crystal, space group, functional, remark, result
V3W5Cu2, "P2_1/m, #11", r2SCAN meta-GGA, the magnetic order is undecided, maximum magnetic moment on an individual atom 1.30 Bohr magnetons; μ0M 0.03 T; modulus of the electron spin polarization P(EF) 1 %
Ca4TiO5, I-4, r²SCAN+U, -, formation energy -3.12 eV/atom